Calculated properties

compound & space group & system & method & result & experiment \\
\hline
magnesium titanium trioxide & #167 & P = 3 GPa & DFT (PBE) & calculated smallest direct gap 2.455 eV & MgTiO3 (R-3) at ambient pressure: band gap 3.7 eV (298 K) \\
CdSnSi2O7 & #5 & - & DFT (PBE) & shortest distance from Sn to its first shell of neighbours 2.063 Å; longest distance from Sn to its first shell of neighbours 2.103 Å & - \\